Calculated properties

crystal & symmetry & theory & result \\
\hline
Ag1 As1 Cu2 Te4 & #121 & r2SCAN & Λ_50 at room temperature (phonon BTE, r2SCAN) 46.6 nm; Γ_4ph/Γ_total of heat-carrying phonons (r2SCAN, 300 K) 19.6 % \\
In1 O4 Pd2 & #88 & r2SCAN & Λ_50 at room temperature (phonon BTE, r2SCAN) 21.7 nm; four-phonon (4ph) share of scattering among the phonons responsible for heat transport at room temperature from the Peierls–Boltzmann equation in r2SCAN 10.2 % \\
Ge3 Te4 & #166 & r2SCAN+rVV10 & Λ_50 at room temperature (phonon BTE, r2SCAN) 10.7 nm; four-phonon (4ph) share of scattering among the phonons responsible for heat transport at room temperature from the Peierls–Boltzmann equation in r2SCAN 10.0 % \\
Ag1 Te2 & #205 & r2SCAN & Λ_50 at room temperature (phonon BTE, r2SCAN) 8.7 nm; four-phonon (4ph) share of scattering among the phonons responsible for heat transport at room temperature from the Peierls–Boltzmann equation in r2SCAN 11.0 %; r2SCAN gain in phonon thermal conductivity at room temperature with all elements monoisotopic 0.2 % \\
LiBa2AlSi2 & Ibam & r2SCAN+rVV10 & Λ_50 at room temperature (phonon BTE, r2SCAN) 63.4 nm; four-phonon (4ph) share of scattering among the phonons responsible for heat transport at room temperature from the Peierls–Boltzmann equation in r2SCAN 7.0 % \\
Al6 C3 N2 & #166 & r2SCAN & Λ_50 at room temperature (phonon BTE, r2SCAN) 47.0 nm; four-phonon (4ph) share of scattering among the phonons responsible for heat transport at room temperature from the Peierls–Boltzmann equation in r2SCAN 3.4 % \\
Ag2BeSnTe4 & I-42m & r2SCAN+rVV10 & Λ_50 at room temperature (phonon BTE, r2SCAN) 43.0 nm; four-phonon (4ph) share of scattering among the phonons responsible for heat transport at room temperature from the Peierls–Boltzmann equation in r2SCAN 24.6 % \\
Ca5 Ga6 O14 & #36 & r2SCAN & Λ_50 at room temperature (phonon BTE, r2SCAN) 31.0 nm; four-phonon (4ph) share of scattering among the phonons responsible for heat transport at room temperature from the Peierls–Boltzmann equation in r2SCAN 13.6 % \\
iron silicon sulfide (Fe2SiS4) & #62 & r2SCAN & Λ_50 at room temperature (phonon BTE, r2SCAN) 32.0 nm; four-phonon (4ph) share of scattering among the phonons responsible for heat transport at room temperature from the Peierls–Boltzmann equation in r2SCAN 5.2 %; r2SCAN lattice thermal conductivity for 50 nm grains normalized to the bulk value at room temperature 59.1 % \\
Al1 Ga2 Te3 & #12 & r2SCAN+rVV10 & Λ_50 at room temperature (phonon BTE, r2SCAN) 59.4 nm; four-phonon (4ph) share of scattering among the phonons responsible for heat transport at room temperature from the Peierls–Boltzmann equation in r2SCAN 8.7 % \\
Y5BiP4 & R-3m & r2SCAN+rVV10 & Λ_50 at room temperature (phonon BTE, r2SCAN) 30.0 nm; four-phonon (4ph) share of scattering among the phonons responsible for heat transport at room temperature from the Peierls–Boltzmann equation in r2SCAN 5.2 % \\
RuTa2O7F & Cmmm & r2SCAN & Λ_50 at room temperature (phonon BTE, r2SCAN) 27.7 nm; four-phonon (4ph) share of scattering among the phonons responsible for heat transport at room temperature from the Peierls–Boltzmann equation in r2SCAN 8.0 % \\
As7 Bi1 In8 & #216 & r2SCAN & Λ_50 at room temperature (phonon BTE, r2SCAN) 144.3 nm; four-phonon (4ph) share of scattering among the phonons responsible for heat transport at room temperature from the Peierls–Boltzmann equation in r2SCAN 14.5 % \\
Mn1 O4 Ta1 & #2 & r2SCAN & Λ_50 at room temperature (phonon BTE, r2SCAN) 48.8 nm; four-phonon (4ph) share of scattering among the phonons responsible for heat transport at room temperature from the Peierls–Boltzmann equation in r2SCAN 4.6 % \\
In1 N2 Y3 & #194 & r2SCAN & Λ_50 at room temperature (phonon BTE, r2SCAN) 16.0 nm; four-phonon (4ph) share of scattering among the phonons responsible for heat transport at room temperature from the Peierls–Boltzmann equation in r2SCAN 7.2 % \\
Mn1 S3 Sr2 & #62 & r2SCAN+rVV10 & Λ_50 at room temperature (phonon BTE, r2SCAN) 24.6 nm; four-phonon (4ph) share of scattering among the phonons responsible for heat transport at room temperature from the Peierls–Boltzmann equation in r2SCAN 7.1 % \\
Ir1 Mg3 O6 & #148 & r2SCAN & Λ_50 at room temperature (phonon BTE, r2SCAN) 42.8 nm; four-phonon (4ph) share of scattering among the phonons responsible for heat transport at room temperature from the Peierls–Boltzmann equation in r2SCAN 4.9 % \\
Mg2HgTe3 & Cc & r2SCAN & Λ_50 at room temperature (phonon BTE, r2SCAN) 116.4 nm; isotopically pure average lattice thermal conductivity at room temperature (r2SCAN, BTE) 1.37 W/mK; four-phonon (4ph) share of scattering among the phonons responsible for heat transport at room temperature from the Peierls–Boltzmann equation in r2SCAN 21.9 % \\
N2 Nb3 & #167 & r2SCAN+rVV10 & Λ_50 at room temperature (phonon BTE, r2SCAN) 112.8 nm; four-phonon (4ph) share of scattering among the phonons responsible for heat transport at room temperature from the Peierls–Boltzmann equation in r2SCAN 10.7 % \\
Ba2CrNbO6 & P63/mmc & r2SCAN & Λ_50 at room temperature (phonon BTE, r2SCAN) 80.1 nm; four-phonon (4ph) share of scattering among the phonons responsible for heat transport at room temperature from the Peierls–Boltzmann equation in r2SCAN 4.7 % \\
Ga1 Mn3 Se8 V1 & #160 & r2SCAN & Λ_50 at room temperature (phonon BTE, r2SCAN) 49.6 nm; four-phonon (4ph) share of scattering among the phonons responsible for heat transport at room temperature from the Peierls–Boltzmann equation in r2SCAN 4.6 % \\
Cu2 Fe1 Pb1 Te4 & #121 & r2SCAN & Λ_50 at room temperature (phonon BTE, r2SCAN) 124.9 nm; four-phonon (4ph) share of scattering among the phonons responsible for heat transport at room temperature from the Peierls–Boltzmann equation in r2SCAN 15.9 % \\
BaMn2Sb2 & I4/mmm & r2SCAN & Λ_50 at room temperature (phonon BTE, r2SCAN) 15.4 nm; four-phonon (4ph) share of scattering among the phonons responsible for heat transport at room temperature from the Peierls–Boltzmann equation in r2SCAN 16.1 % \\
Mg1 Sb2 Te4 & #166 & r2SCAN+rVV10 & Λ_50 at room temperature (phonon BTE, r2SCAN) 14.3 nm; four-phonon (4ph) share of scattering among the phonons responsible for heat transport at room temperature from the Peierls–Boltzmann equation in r2SCAN 9.5 % \\
Sc3BO6 & Cmc21 & r2SCAN & Λ_50 at room temperature (phonon BTE, r2SCAN) 28.3 nm; isotopically pure average lattice thermal conductivity at room temperature (r2SCAN, BTE) 5.94 W/mK; four-phonon (4ph) share of scattering among the phonons responsible for heat transport at room temperature from the Peierls–Boltzmann equation in r2SCAN 6.0 % \\
Mn2AlCr3S8 & R-3m & r2SCAN & Λ_50 at room temperature (phonon BTE, r2SCAN) 150.3 nm; four-phonon (4ph) share of scattering among the phonons responsible for heat transport at room temperature from the Peierls–Boltzmann equation in r2SCAN 3.9 % \\
ordered Ge0.125Si0.875O2 & #152 & r2SCAN & Λ_50 at room temperature (phonon BTE, r2SCAN) 27.5 nm; four-phonon (4ph) share of scattering among the phonons responsible for heat transport at room temperature from the Peierls–Boltzmann equation in r2SCAN 32.2 % \\
scandium chromite (ScCrO3) & #62 & r2SCAN & Λ_50 at room temperature (phonon BTE, r2SCAN) 23.6 nm; four-phonon (4ph) share of scattering among the phonons responsible for heat transport at room temperature from the Peierls–Boltzmann equation in r2SCAN 13.7 % \\
InGeTe & R-3m & r2SCAN+rVV10 & Λ_50 at room temperature (phonon BTE, r2SCAN) 84.5 nm; four-phonon (4ph) share of scattering among the phonons responsible for heat transport at room temperature from the Peierls–Boltzmann equation in r2SCAN 17.3 % \\
F6 Pd1 Ti1 & #148 & r2SCAN & Λ_50 at room temperature (phonon BTE, r2SCAN) 22.5 nm; four-phonon (4ph) share of scattering among the phonons responsible for heat transport at room temperature from the Peierls–Boltzmann equation in r2SCAN 18.0 % \\
Al1 Cr1 Mg1 S4 & #74 & r2SCAN+rVV10 & Λ_50 at room temperature (phonon BTE, r2SCAN) 109.7 nm; four-phonon (4ph) share of scattering among the phonons responsible for heat transport at room temperature from the Peierls–Boltzmann equation in r2SCAN 3.9 % \\
MgTa2O6 & P42/mnm & r2SCAN & Λ_50 at room temperature (phonon BTE, r2SCAN) 21.4 nm; isotopically pure average lattice thermal conductivity at room temperature (r2SCAN, BTE) 6.54 W/mK; four-phonon (4ph) share of scattering among the phonons responsible for heat transport at room temperature from the Peierls–Boltzmann equation in r2SCAN 13.8 %; r2SCAN lattice thermal conductivity for 50 nm grains normalized to the bulk value at room temperature 61.1 % \\